Computed values

Calculations on okayamalite (Ca2SiB2O7) with r²SCAN yield a maximum squared thickness-shear coupling factor of 0.4 %, a highest e31,f under substrate clamping of 0.18 C m⁻² and a (e31,f²/ε)_max of 0.4 GPa.
With r²SCAN, we obtain for Y6IrO12 (R-3) (at 600 K) a lattice thermal conductivity along the a axis of 2.8 W/(m K), a b-direction phonon thermal conductivity kph of 2.8 W/(m K) and a κL,c of 3.3 W/(m K).
Calculations on AgInTeS4 (Imma) with HSE06+SOC yield an intrinsic σ/τ along the a axis at 600 K of 0.00015 ×10¹⁸ per Ω m s, an intrinsic σ/τ along the a axis at 900 K of 0.0098 ×10¹⁸ per Ω m s, an intrinsic b-axis conductivity per unit relaxation time (σb/τ) at T = 600 K of 0.00039 ×10¹⁸ per Ω m s, an intrinsic b-axis conductivity per unit relaxation time (σb/τ) at T = 900 K of 0.028 ×10¹⁸ per Ω m s, a ratio of c-axis electrical conductivity to relaxation time at 600 K without doping of 0.00015 ×10¹⁸ per Ω m s and a ratio of c-axis electrical conductivity to relaxation time at 900 K without doping of 0.0094 ×10¹⁸ per Ω m s.
With r²SCAN, we obtain for Cs2Li14Pb3O14 (Immm) a maximum polar-mode LO frequency ωLO of 679 cm^-1.